* Ge₂N₂O (space group Cmc2₁), (010) surface plane, d_slab = 8.7 Å: DFT (LDA) CBM depth below vacuum 5.1 eV